* Rb4ZnCdSiSn (space group Cm): DFT-HSE06 mass density 3.541 g/cc, average distance from each atom to its closest neighbor 3.127 angstrom, cell length a 8.349 angstrom, b lattice parameter 11.27 angstrom, c-axis length 6.641 angstrom, β angle of the conventional unit cell 90.82 °
* LaSr3Pd (space group I4mm): DFT-r2SCAN mass density 3.800 g/cc, average distance from each atom to its closest neighbor 2.916 angstrom, cell length a 6.114 angstrom, c-axis length 11.88 angstrom, mean first-shell distance at the La site 2.688 angstrom
* orthorhombic potassium sodium copper sulfide KNaCu2S2 (space group #51), Cm order with 57% unlike pairs: DFT-r2SCAN mass density 3.541 g/cc, average distance from each atom to its closest neighbor 2.552 angstrom, cell length a 8.859 angstrom, b lattice parameter 3.935 angstrom, c-axis length 6.815 angstrom
* tetragonal iron nickel germanide Fe6NiGe (space group #123): DFT-PBEsol mass density 8.542 g/cc, average distance from each atom to its closest neighbor 2.456 angstrom, cell length a 3.780 angstrom, mean distance d_avg of the 8 nearest atoms from the Ni site 2.444 angstrom
* monoclinic C2H6Hg (space group #14): HSE06+D3 mass density 3.787 g/cc, average distance from each atom to its closest neighbor 1.204 angstrom, cell length a 7.443 angstrom, b lattice parameter 7.900 angstrom, β angle of the conventional unit cell 118.5 °, mean distance d_avg of the 2 nearest atoms from the Hg site 2.106 angstrom
* ZrPtS3Se (space group Cm): r2SCAN+D3(BJ) mass density 6.097 g/cc, average distance from each atom to its closest neighbor 2.454 angstrom, cell length a 23.60 angstrom, b lattice parameter 3.633 angstrom, c-axis length 6.010 angstrom, β angle of the conventional unit cell 102.6 °
* trigonal cesium silver ruthenium chloride CsAgRuCl6 (space group #149): DFT-r2SCAN mass density 3.143 g/cc, average distance from each atom to its closest neighbor 2.504 angstrom, cell length a 6.664 angstrom, c-axis length 7.619 angstrom, mean distance d_avg of the 6 nearest atoms from the Cs site 3.462 angstrom
* C16H16N2S4 (space group P-1): r2SCAN+D3(BJ) mass density 1.509 g/cc, average distance from each atom to its closest neighbor 1.201 angstrom, cell length a 5.936 angstrom, b lattice parameter 7.963 angstrom, c-axis length 9.137 angstrom, mean first-shell distance at the S site 1.727 angstrom
* tetragonal Ta5Mn4Ni intermetallic (space group #123): DFT-r2SCAN mass density 13.88 g/cc, average distance from each atom to its closest neighbor 2.633 angstrom, cell length a 3.051 angstrom, c-axis length 15.20 angstrom, mean distance d_avg of the 8 nearest atoms from the Ni site 2.652 angstrom
* hexagonal GdCo5 intermetallic (space group #191): DFT-PBEsol (remark: not the ground state) mass density 9.483 g/cc, average distance from each atom to its closest neighbor 2.466 angstrom, cell length a 4.838 angstrom, c-axis length 3.904 angstrom, mean distance d_avg of the 18 nearest atoms from the Gd site 3.003 angstrom; vs expt.: density = 8.828 g/cm³ (CaCu5 type, X-ray density), a = 4.974, c = 3.971 Å
* monoclinic C5H5FIN (space group #11): HSE06+D3 mass density 2.058 g/cc, average distance from each atom to its closest neighbor 1.210 angstrom, cell length a 6.805 angstrom, b lattice parameter 6.316 angstrom, c-axis length 8.748 angstrom, β angle of the conventional unit cell 105.1 °
* monoclinic Fe5Pt2 intermetallic (space group #12): DFT-PBEsol mass density 12.71 g/cc, average distance from each atom to its closest neighbor 2.479 angstrom, cell length a 9.244 angstrom, b lattice parameter 2.815 angstrom, c-axis length 6.765 angstrom, β angle of the conventional unit cell 96.55 °
* orthorhombic yttrium selenide YSe2 (space group #71): DFT-r2SCAN mass density 5.294 g/cc, average distance from each atom to its closest neighbor 2.659 angstrom, cell length a 4.085 angstrom, b lattice parameter 5.678 angstrom, c-axis length 13.35 angstrom, mean distance d_avg of the 6 nearest atoms from the Y site 2.945 angstrom
* CoAg2CuSn2 (space group Immm): DFT-PBEsol (remark: not the ground state) mass density 9.222 g/cc, average distance from each atom to its closest neighbor 2.637 angstrom, cell length a 3.871 angstrom, b lattice parameter 4.197 angstrom, c-axis length 12.76 angstrom, mean distance d_avg of the 12 nearest atoms from the Co site 2.750 angstrom
* IrO2 (space group R-3m): r2SCAN+D3(BJ) mass density 10.50 g/cc, average distance from each atom to its closest neighbor 2.018 angstrom, cell length a 3.137 angstrom, c-axis length 12.48 angstrom, mean distance d_avg of the 6 nearest atoms from the Ir site 2.018 angstrom; vs expt.: IrO2 (tetragonal, P42/mnm): density = 11.7 g/cm³ (298 K)
* orthorhombic Ag2InSbSe4 (space group #42): DFT-HSE06 mass density 5.619 g/cc, average distance from each atom to its closest neighbor 2.616 angstrom